First-principles data

PBEsol predicts that Mg3CdZn2S6 (magnesium cadmium zinc sulfide) (space group Cm) has a density of 3.234 g/cm³, a mean distance to the nearest neighbour of 2.380 Å, a lattice constant a of 14.57 Å, a lattice constant b of 3.943 Å, a lattice constant c of 9.418 Å and a β of the conventional cell of 105.2 °.
r2SCAN gives ordered ReAl0.5Ga0.5Si (space group Pmma) a volume of 14 Å³/atom.
MACE-MPA-0 (machine-learned potential) gives LaRhGa intermetallic (space group P-62m) a shear modulus (Hill average) of 30.66 GPa, a Young's modulus (Hill average) of 81.92 GPa, an elastic constant C11 of 111.8 GPa, an elastic constant C12 of 55.49 GPa, an elastic constant C13 of 75.13 GPa and an elastic constant C33 of 122.2 GPa.
r2SCAN predicts that CoPd5Si3 (space group I-4m2) has an energy of formation of -0.5 eV/atom.
LDA+U gives Cu3PSSe3 (space group Cm) a calculated band gap of 0.4 eV.
PBEsol predicts that MgZrPdZn intermetallic (space group F-43m) has a volume of 17 Å³/atom.
optB88-vdW predicts that LaCuZnGe2 (lanthanum copper zinc germanide) (space group I-4m2) has a calculated band gap of 0.0 eV.
r2SCAN predicts that Ti6RhPd intermetallic (space group Pm-3) has an energy of formation of -0.4 eV/atom.